DFT results

orthorhombic FeCo₄Pt₆Cu in Pmm2, no. 25 by SevenNet-l3i5 (machine-learned potential) (remark: without LO-TO splitting) => top optical phonon 296 cm⁻¹
tetragonal TaCoAl₅ in P4/mmm, no. 123 by PET-OMat-S (machine-learned potential) (remark: without LO-TO splitting) => top optical phonon 372 cm⁻¹
cubic Tl₂LiAlH₆ in Fm3̄m, no. 225 by LDA (remark: without LO-TO splitting) => top optical phonon 1476 cm⁻¹
trigonal Cd₅ZnS₅Te in P3m1, no. 156 by r²SCAN (remark: without LO-TO splitting) => top optical phonon 322 cm⁻¹
tetragonal Ir₂NiSn in P4/mmm, no. 123 by r²SCAN (remark: without LO-TO splitting) => top optical phonon 221 cm⁻¹
monoclinic Y₂ZnHfO₆ in C2/m, no. 12 by SevenNet-l3i5+D3(BJ) (machine-learned potential) (remark: without LO-TO splitting) => top optical phonon 701 cm⁻¹
cubic HfAuF₆ in Fm3̄m, no. 225 by PET-MAD-S 1.6 (machine-learned potential) (remark: without LO-TO splitting) => top optical phonon 647 cm⁻¹
tetragonal PtS in P4₂/mmc, no. 131, +1.5% (001) biaxial strain by r²SCAN (remark: without LO-TO splitting) => top optical phonon 470 cm⁻¹
hexagonal UReB₃ in P6₃/mmc, no. 194, +2.4% axial strain in the [112̄0] direction by r²SCAN (remark: without LO-TO splitting) => top optical phonon 934 cm⁻¹
rhombohedral CsInBr₃ in R3̄, no. 148 by r²SCAN (remark: without LO-TO splitting) => top optical phonon 158 cm⁻¹
PbZnTe2 in P4/mmm by SOGGA (remark: without LO-TO splitting) => top optical phonon 132 cm⁻¹
triclinic Bi₂SO₅ in P1, no. 1 by PBEsol (remark: without LO-TO splitting) => top optical phonon 941 cm⁻¹